Crystal & Symmetry & Method & Theoretical density [g/cc] & Energy of cohesion [eV atom⁻¹] & N(E_F) [per eV per atom] \\
\hline
YFeCoGe2 & I-4m2, #119 & DFT-r2SCAN & 7.10 & 4.73 & 0.31 \\